When Sr3Pt2Ge4 (space group C2/m) is calculated with r2SCAN, the ρλ product along the least favorable axis is 188 ×10⁻¹⁶ Ω m².
We ran r2SCAN on SrB$_{5}$O$_{7}$F$_{3}$ (space group No. 36) and found that its band gap pressure coefficient is 134 meV/GPa, its computed band-gap deformation potential dE_g/d ln V is -4.69 eV, its computed logarithmic volume derivative of the minimum direct bandgap is -4.69 eV and its bulk modulus is 34.9 GPa.
When InVCl$_{4}$ (space group No. 15) is calculated with r2SCAN+U+rVV10, the volume is 26.1 Å³ per atom.
When LaIrZn$_{2}$ (space group No. 63) is calculated with r2SCAN, the small-sphere absorption in water over the 400–700 nm range is 15 μm²/μm³ and the small-sphere absorption in water over the 700–1350 nm range is 5.4 μm²/μm³.
When Cu$_{2}$Au$_{6}$Al (space group No. 136) is calculated with r2SCAN, the average interband ε₂ between 800 and 2500 nm is 35.
We ran r2SCAN+U on CoGaCr$_{2}$O$_{6}$ (space group No. 146) and found that its E above hull is 58 meV per atom and its mass density is 5.77 g cm⁻³.
When Tm$_{5}$As$_{2}$O$_{10}$Cl (space group No. 12) is calculated with HSE06 (remark: 4f levels left out), the computed smallest direct band-gap energy E$_{g}$,dir is 4.26 eV.
We ran r2SCAN+rVV10 on RbHgTaBr$_{6}$ (space group No. 163) and found that its E$_{form}$ is -1.08 eV atom⁻¹.
We ran r2SCAN on Y$_{8}$GeP$_{3}$S$_{4}$ (space group No. 166) and found that its hyperbolic spectral bandwidth Δ(ħω) is 0.00 eV and its average interband ε₂ between 800 and 2500 nm is 1.3.
When Mg$_{4}$Pd$_{5}$Cu (space group No. 123) is calculated with r2SCAN, the Drude plasma frequency is 5.58 eV, the rms Fermi velocity ⟨v_F²⟩^(1/2) is 7.87 ×10⁵ m/s, the ρ·λ is 13.3 ×10⁻¹⁶ Ω m², the ħω_p,min is 4.41 eV, the ω$_{p}$,max is 6.07 eV and the resistivity scaling figure of merit ρλ for the best axis is 10.9 ×10⁻¹⁶ Ω m².
When NaBiCrMoO8 (space group I-4) is calculated with r2SCAN, the Mo 4d orbital occupancy per atom is 3.4, the VBM-referenced center of mass of the occupied Mo 4d partial DOS is -3.87 eV, the O 2p orbital occupancy per atom is 4.8 and the VBM-referenced center of mass of the occupied O 2p partial DOS is -2.33 eV.
When Ba$_{2}$ZrTe$_{2}$S$_{2}$ (space group No. 139) is calculated with r2SCAN+rVV10, the energy offset between the first and second valence bands is 0.09 eV.
When Na$_{4}$Ac$_{3}$SbS$_{8}$ (space group No. 166) is calculated with r2SCAN+rVV10, the hole effective mass in the ab plane is 0.71 m₀ and the effective hole mass along the crystallographic c axis is 1.7 m₀.
We ran r2SCAN on ZrNi$_{4}$Al$_{3}$ (space group No. 166) and found that its volume is 13.2 Å³ per atom.
We ran r2SCAN+U on Y$_{2}$Fe$_{2}$O$_{7}$ (space group No. 227) and found that its bulk modulus B is 187 GPa.
We ran r2SCAN+rVV10 on C$_{7}$H$_{7}$ClO$_{2}$S (space group No. 14) and found that its S 3p orbital occupancy per atom is 3.7, its VBM-referenced center of mass of the occupied S 3p partial DOS is -3.45 eV, its Cl 3p orbital occupancy per atom is 5.1 and its VBM-referenced center of mass of the occupied Cl 3p partial DOS is -3.16 eV.
We ran r2SCAN on SrMg$_{6}$Ga$_{4}$ (space group No. 187) and found that its mean Bader charge on strontium atoms is 1.32 e, its mean Bader charge on magnesium atoms is 1.42 e and its mean Bader charge on gallium atoms is -2.45 e.
We ran r2SCAN on Mn$_{2}$Co (space group No. 62) and found that its 11 component of the elastic stiffness tensor in Voigt notation is 266 GPa, its 12 component of the elastic stiffness tensor in Voigt notation is 31.4 GPa, its 13 component of the elastic stiffness tensor in Voigt notation is 29.5 GPa, its 22 component of the elastic stiffness tensor in Voigt notation is 213 GPa, its 23 component of the elastic stiffness tensor in Voigt notation is 73.9 GPa and its 33 component of the elastic stiffness tensor in Voigt notation is 249 GPa.
We ran r2SCAN on TmIrGe (space group No. 62) and found that its Tm 5d orbital occupancy per atom is 2.2, its occupied Tm 5d band centre relative to E$_{F}$ is -2.92 eV, its Ir 5d orbital occupancy per atom is 8.0, its occupied Ir 5d band centre relative to E$_{F}$ is -3.00 eV, its Ge 4s orbital occupancy per atom is 1.3 and its occupied Ge 4s band centre relative to E$_{F}$ is -9.60 eV.
When CH$_{5}$N$_{7}$O$_{3}$ (space group No. 15) is calculated with r2SCAN+rVV10, the n-type DOS effective mass is 8.2 m₀, the N$_{c}$ at 300 K is 5.9e+20 cm⁻³, the splitting between the lowest and second-lowest conduction bands is 0.00 eV, the hole mass is 8.6 m₀, the density-of-states mass m$_{d}$* for holes is 6.8 m₀ and the hole effective density of states (Nv) at 300 K is 4.4e+20 cm⁻³.
We ran r2SCAN on KEuPdO$_{3}$ (space group No. 12) and found that its Pd 4d orbital occupancy per atom is 8.5, its VBM-referenced center of mass of the occupied Pd 4d partial DOS is -2.62 eV, its O 2p orbital occupancy per atom is 4.9 and its VBM-referenced center of mass of the occupied O 2p partial DOS is -2.94 eV.
We ran r2SCAN on YAg6Al6 (space group Immm) and found that its unscreened plasma energy of the conduction electrons is 5.19 eV, its minimum unscreened plasma energy over polarizations is 4.72 eV, its lowest plasmon frequency is 12.48 eV, its localised surface plasmon Q factor (−ε$_{1}$/ε$_{2}$) for 633 nm light is 0.13, its total solar absorptance of an opaque surface is 36 % and its daylight transmittance of a 10 nm film is 19 %.
We ran r2SCAN+U on K$_{2}$VCl$_{4}$F$_{2}$ (space group No. 12) and found that its maximum integrated spin magnetization within an atomic sphere is 0.75 μB.
When Tl2HgZn2I6 (space group P-1) is calculated with r2SCAN+rVV10, the volume is 37.4 Å³ per atom.